DFT results

1. Ba2NaKF6 [P2_1/m, monoclinic]: r2SCAN total magnetic moment per atom 0.00 μB/atom
2. Na2MnN2 [Ibam]: r2SCAN total magnetic moment per atom 0.00 μB/atom
3. MnKSe2 [C2/c, monoclinic]: PBE total magnetic moment per atom 0.00 μB/atom
4. Ni3Tl2F8 [R-3m, rhombohedral]: r2SCAN+rVV10 calculated minimum direct band gap 2.82 eV
5. Hg2AuGaO4 [P2/m]: r2SCAN cell volume per atom 14.9 Å^3/atom
6. KVAs [P4/nmm]: r2SCAN D_calc 3.05 g/cm³, cohesive energy 3.33 eV per atom, DOS(EF) 0.143 per eV per atom
7. NaRhSb [P4/nmm]: r2SCAN D_calc 6.16 g/cm³, formation energy ΔEcp relative to the most competing phases -16 meV atom⁻¹, cohesive energy 3.53 eV per atom, DOS(EF) 0.62 per eV per atom
8. CuRb2SbBr6 [Fm-3m, cubic]: HSEsol calculated minimum direct band gap 2.38 eV, calculated Eg (with SOC) 1.04 eV, D_calc 4.45 g/cm³, formation energy ΔEcp relative to the most competing phases 42 meV atom⁻¹